Computed values

With ωB97M-V//ωB97X-D3(BJ), we obtain for the gas-phase dissociative ionization e⁻ + Ta(NtBu)(OH)2 → Ta(NtBu)(OH) + OH⁺ + 2 e⁻ (remark: not checked against measurements; spin-contaminated) a thermochemical reaction threshold ΔE(0 K) of 18.44 eV. Calculations on the reaction RhCp(CO)* → Rh(CO)* + (Cp)* on Si-terminated MnP-type RhSi(011) (axes b < a < c) with RPBE//rev-vdW-DF2 (remark: a much lower path may exist; DFT didn't follow the whole path) yield an Ea from the adsorbed reactant of 1.61 eV. Calculations on Al₃Sc(110) surface (Pm3̄m, cubic) (outer planes as cut: AlSc/Al2/AlSc/Al2 at depths of 0.0/1.4/2.9/4.3 Å) with optB88-vdW//rev-vdW-DF2 (remark: not checked against measurements) yield a surface energy per unit area (at mid-range chemical potentials) of 1.61 J m⁻². With r2SCAN-D4/SMD//B3LYP-D4, we obtain for the Si–O bond-breaking reaction of water with Si(OH)₂F-OSiH₃ (a cluster mimicking SiO₂) promoted by F⁻(aq) (associative attack at 1 molar etchant, with 3 more water molecules included explicitly) (remark: this method missed its lab check; the change with temperature is unreliable) a log10 of the Eyring rate constant per bond (s⁻¹) at 80 °C and 1 M etchant of 6.2.